Calculated properties

Zn adatom on free-standing 1H-WSe₂ monolayer with a WSe_6 vacancy, one W removed with all six nearest Se, adsorbed state, relaxed
functional: r2SCAN+rVV10
Bader partial charge of zinc: 0.10 e
Hirshfeld magnetic moment of Zn: 0.03 Bohr magnetons
net spin magnetization: 2 Bohr magnetons
shortest Zn–W distance d_min: 3.03 angstrom

vanadium aluminium carbide [P6₃/mmc], La-for-vanadium substitution
functional: PBEsol on r2SCAN geometries
remark: not checked against measurements
solution energy of La relative to bulk La and bulk V: 5.02 eV

molybdenum(IV) sulfide [P6₃/mmc], 2H polytype, pure shear stress on the (0001) plane in the [2-1-10] direction
functional: r2SCAN+rVV10
relative volume change at 8.8% shear strain: 1.2 %
relative volume change at 10.5% shear strain: 1.5 %

non-crystalline HfO₂ carrying 6.7 OH per nm² of surface, C atom (bonded to 2 H and 2 C; one of 2 alike) of intact adsorbed BuOH, adsorbed at a surface density of 0.84 × 10¹⁴ per cm²
functional: PBEsol ΔSCF on r2SCAN+rVV10 geometries
remark: not checked against measurements; one small patch, and a learned potential made the glass
core-level C 1s binding-energy shift (relative to C bonded to 2 H and 2 C in gaseous BuOH, a mean over 2 such atoms): -0.93 eV

elementary step PH₃* + * → PH₂* + H* on Cu(111)
functional: r2SCAN+rVV10//rev-vdW-DF2
remark: not checked against measurements
reaction energy at infinite separation of the adsorbed species: -0.36 eV

CO loss from adsorbed Rh(hfac)(CO)₂, Rh(hfac)(CO)₂* → Rh(hfac)(CO)* + CO*, on Rh(111) at an Al precoverage of 11.4 nm⁻², 1.57 nm² cell, hfac: hexafluoroacetylacetonate
functional: harmonic transition-state theory on r2SCAN+rVV10//rev-vdW-DF2
remark: the same calculation in rev-vdW-DF2 missed its lab check on clean surfaces' barriers; the surface itself rearranges; it may split as it lands; the layer has a lower arrangement that the search missed; the search may have missed a lower arrangement of the layer; the slab's lower magnetic state isn't used; may be too fast, as any rise to the separated fragments isn't counted
decadic logarithm of the forward rate coefficient in s⁻¹ at 200 °C: 7.9
decadic logarithm of the forward rate coefficient in s⁻¹ at 300 °C: 8.7
decadic logarithm of the forward rate coefficient in s⁻¹ at 400 °C: 9.3

hydrolysis of the Si–O bond in SiF₃-OGa(OH)₂(H₂O) (gallium silicate cluster model) by water in aqueous solution, associative pathway in pure water, 3 extra explicit H2O
functional: ωB97M-V/C-PCM//B3LYP-D4
remark: this method missed its lab check; the change with temperature is unreliable; the metal has fewer neighbors than in many solids, so may react far more easily than its film; the metal may hold too few waters; forms with a further bridge, which can be much lower, were left out
log₁₀(k_TST/s⁻¹) per bond (pure H₂O, 80 °C): 7.0
log₁₀(k_TST/s⁻¹) per bond (pure H₂O, 160 °C): 7.4

diamond-cubic germanium, Sb–vacancy pair, at the measured lattice, charge -2, spin 1/2, about Cs symmetry, nucleus: Ge with 4 Ge at 2.45 to 2.46 Å, 4.3 Å from the atom with the most spin, mean of 2 alike
functional: PBEsol on HSE06 geometries
remark: probably depends on the cell's size; the isotropic part lacks core polarization
isotropic ⁷³Ge hyperfine constant: -3.47 MHz
b(⁷³Ge) (hyperfine tensor with A∥ = a + 2b): -0.94 MHz

hexagonal La2O3 [P-3m1], Al on La's site next to a vacancy of O, charge -1, spin 1/2, on the O site with 4 La at a mean 2.39 Å, about Cs symmetry, nucleus: La with 6 O at 2.35 to 2.86 Å, 3.83 Å from the atom with the most spin
functional: hybrid DFT (HSE06)
remark: hardly checked against measurements for such a metal; the orbital term is left out, and may be large; the isotropic part lacks core polarization
¹³⁹La isotropic hyperfine coupling constant: 127 MHz
b(¹³⁹La) (A∥ = a_iso + 2b): 5.81 MHz

Ni(CO)₄ on δ-Ni₂Si(100) in the b < a < c setting, Ni-terminated, precovered with Cl (3.8 nm⁻²), slab area 1.05 × 10⁻¹⁴ cm² per cell
functional: r2SCAN+rVV10//rev-vdW-DF2
remark: the same calculation in rev-vdW-DF2 missed its lab check on clean surfaces; the layer rearranges into a higher form than its reference, and a lower one may exist; it may split as it lands; an adsorbed state may be short-lived
change in adsorption energy relative to the clean surface (positive = weaker binding): 0.02 eV

reaction Cu(P(CH3)3)(acac)* → Cu(CH3C(O)CHC(CH2)O)(P(CH3)3)* + H* on Al/Cu-terminated θ-CuAl2(101), acac: acetylacetonate
functional: rev-vdW-DF2
remark: this method missed its lab check; only an estimate, as no saddle converged
ETS − EIS, with the adsorbed reactant as initial state: 0.81 eV
TS energy vs. gas-phase reactant: -1.88 eV

elementary step OC(O)CC(O)O* + * → OC(O)CCO* + O* on Ir(100)
functional: rev-vdW-DF2
remark: this method missed its lab check; the saddle has no imaginary mode on a rigid slab
ETS − EIS, with the adsorbed reactant as initial state: 0.77 eV

entrance complex for the Ta(CH₂)(CH₃)₂Cl₂ + HCl abstraction channel of the gas-phase Cl + Ta(CH₃)₃Cl₂ reaction, multiplicity = 2
functional: ωB97X-D3(BJ)
excess of spin-up over spin-down electrons on the first reactant's atoms: 0.50

amorphous In-Zn-O with In:Zn = 1:5, O atom (bonded to 2 In and 3 Zn at 1.99 to 2.34 Å), quenched, defect-free, sample ID 5
functional: r2SCAN with semicore states
remark: such values missed their lab check; a learned potential made the glass; the sign means little, as η is near 1
nuclear quadrupole coupling constant C_Q of ¹⁷O: 1.10 MHz

cobalt metal [Fm-3m], Cu impurity on the (111) surface, surface: vicinal (332) (unreconstructed), step: B (close-packed, triangular microfacet), terrace width: 11.3 Å, line density: 1 Cu/7.3 Å of step, site: substitutional Cu_Co (top layer, mid-terrace)
functional: RPBE on rescaled PBEsol geometries
atomic magnetic moment of copper: 0.1 Bohr magnetons

GeF₃-NH₂ + H₃PO₄ reaction in water (Ge–N cleavage, cluster model of an oxidized Ge nitride surface), 3 extra explicit H2O, [etchant] = 1 M, associative pathway
functional: ωB97M-V/C-PCM//B3LYP-D4
remark: this method missed its lab check; in ωB97M-V/SMD it lies below a neighboring minimum, so is no barrier from that side
free energy of TS1 (Ge–O formation with H transfer) relative to the isolated reactants at 25 °C: 28.2 kJ mol⁻¹

diamond (carbon), Pd substitutional, charge -2, spin 1, about C3v symmetry, nucleus: C with 4 C at 1.52 to 1.55 Å, 3.93 Å from the atom with the most spin, mean of 6 alike
functional: PBEsol on HSE06 geometries
isotropic HFCC for ¹³C: 21.9 MHz
¹³C anisotropic hyperfine parameter b (A∥ = a + 2b): 1.48 MHz
net spin within the atom's Voronoi cell: 0.028 electrons

In-Ga-Zn oxide (amorphous, 1:1:2 metal atomic ratio), O atom (of a hydroxyl; neighbours Zn at 2.10 Å (which has 4 O), Zn at 2.13 Å (4 O), In at 2.19 Å (5 O); H at 0.989 Å; 0.99 Å from the defect) at interstitial H (charge -1; as a hydroxyl; nearest metals Zn at 2.5 Å, Zn at 2.6 Å, Ga at 2.7 Å, In at 2.9 Å and Zn at 3.0 Å)
functional: HSE06 ΔSCF on r2SCAN geometries
remark: a learned potential made the glass; metals trap two of the electrons, and in HSE06 such forms are almost never as stable as charge +1; includes a lasting rearrangement of the glass; without the cell's charged background, about 0.2 eV higher per unit of positive charge
O 1s BE shift vs. mean O BE of the defect-free film: 1.00 eV

vitreous Hf₂Si₂O₅N₂, reaction Hf-N + H2 → Hf-H + H-N of one molecule with one Hf-N bond, search over bonds of this kind, lowest result
functional: PBE0-D3(BJ) on r2SCAN+rVV10 geometries
remark: barely checked against measurements; a learned potential made the glass; probably about 0.2 eV too low, to judge by coupled cluster on molecules; the search is unsure in glasses with a metal; not counting bonds whose product is barely a minimum; the attacked bond doesn't fully break
ETS (vs. free gas + empty glass): 0.44 eV

polar orthorhombic (space group No. 29) Hf₀.₅Zr₀.₅O₂ co-substituted with Gd (6.25% of cation sites) and Ti (3.12% of cation sites) plus compensating O-site vacancies (1.56% of O sites), stress-free, one Zr₁₅Hf₁₄Gd₂TiO₆₃ SQS, monodomain, 1 = long axis, 3 = polarization direction with fluorite as the nonpolar reference
functional: hybrid DFT (HSE06)
remark: not checked against measurements
piezoelectric tensor element e31: -3.32 C/m²
piezoelectric tensor element e32: -2.20 C/m²
piezoelectric tensor element e15: -0.42 C/m²
piezoelectric tensor element e24: 0.53 C/m²

initially clean m-WO₃(001) with an adsorbed HBr density of 1.8 × 10¹⁴ cm⁻², removal of one surface atom as WO2Br2(g), periodic surface cell, 1.08 nm² in area
functional: rev-vdW-DF2//r2SCAN+rVV10
remark: not checked against measurements; an upper bound
energy cost of removal at the easiest site found, with any ligands abstracted from the surface: 3.84 eV

m-zirconium oxide, Ni-for-Zr substitution, charge -2, spin 1, about C1 symmetry, nucleus: O with 2 Zr at 2.00 to 2.03 Å and 1 Ni at 2.04 Å, 2.04 Å from the atom with the most spin
functional: hybrid DFT (HSE06)
p-projected spin magnetization within the atom's PAW sphere: 0.044 electrons

amorphous Ga-Zn-O with Ga:Zn = 2:1, O atom (bonded to 2 Ga and 1 Zn; 2.53 Å from the defect) at interstitial H (charge +1; as a hydroxyl; nearest metals Zn at 2.3 Å, Ga at 2.4 Å, Zn at 2.8 Å, Ga at 3.0 Å and Ga at 3.1 Å)
functional: LAK on r2SCAN geometries
remark: such values missed their lab check; a learned potential made the glass
nuclear quadrupole coupling constant C_Q of ¹⁷O: 5.85 MHz

sphalerite-type ZnS(110) with a 2:1 mix of molecular and dissociated (SH + H) H₂S, totaling one molecule per surface Zn, band of the Mo-S stretch of S bonded to Mo and Zn (one mode per cell) at the reacting site after the step S-H* + MoO2Cl2 → S-MoO2Cl* + HCl, computational cell 1.2 nm² in area
functional: DFT (PBEsol)
remark: not checked against measurements; the product may have lower forms
IR intensity per cell from the dynamic dipole normal to the surface: 30 km/mol